Simulation summary

crystal	symmetry	system	theory	lowest zone-centre optic mode frequency (negative when imaginary) [cm⁻¹]
ordered Cd<sub>0.2</sub>Zn<sub>0.8</sub>Se<sub>0.8</sub>Te<sub>0.2</sub>	R3m	at 0.5 GPa	Stillinger-Weber (force field)	36.86